DFT results

## orthorhombic Cs3Tl2Cl5 in Cmmm
r2SCAN+rVV10 results
density: 5.21 g/cm³
energy above competing phases: 13 meV/atom
cohesive energy: 3.24 eV/atom

## α-silver carbonate
r2SCAN+D4 results
density: 6.03 g/cm³
energy above competing phases: 48 meV/atom
measured: Ag2CO3 (P21/m): density 6.08 g/cm³ (298 K)